First-principles data

With r2SCAN+rVV10, we obtain for SrCa2SnTe4 in P2/m, monoclinic a Ca–Te nearest-neighbor distance of 3.16 Å, a Sn–Te nearest-neighbor distance of 3.23 Å and a Sr–Te nearest-neighbor distance of 3.28 Å.
With r²SCAN, we obtain for Li3MnAmN3 in R-3, rhombohedral a spacing between the uppermost valence band and the next one of like spin of 0.11 eV.